Compound & Space group & Case & Method & Result \\
\hline
GdTaO4 & P2/c & Ti substituting for Gd, 1 in 4 & GGA-PBEsol & unit cell dimension a 5.077 Å; b-axis lattice constant 5.562 Å; c lattice constant 5.253 Å; average distance from the dopant site to its 8 nearest neighbors 2.371 Å; change in average atomic volume -1.388 % \\
tetragonal LiTl$_4$F$_5$ & I4/m, No. 87 & substitutional O impurity at the F site (O$_\text{F}$) (2-fold site), 1 in 15 & GGA-PBEsol & unit cell dimension a 9.227 Å; c lattice constant 4.006 Å; average distance from the dopant site to its 2 nearest neighbors 2.073 Å; change in average atomic volume -3.682 % \\
rhombohedral V$_2$Nb$_3$Ta$_2$C$_7$ & R3m, No. 160 & substitutional Ge impurity at the C site (Ge$_\text{C}$) (site 6 of 7), 4.76% Ge & r²SCAN & unit cell dimension a 3.144 Å; c lattice constant 53.24 Å; average distance from the dopant site to its 6 nearest neighbors 2.469 Å; change in average atomic volume 2.607 % \\
tetragonal PtIn$_6$ & P4/mmm, No. 123 & substitutional Pd impurity at the Pt site (Pd$_\text{Pt}$), 1 in 4 & r²SCAN & unit cell dimension a 4.556 Å; c lattice constant 8.264 Å; average distance from the dopant site to its 8 nearest neighbors 2.795 Å; change in average atomic volume 0.149 % \\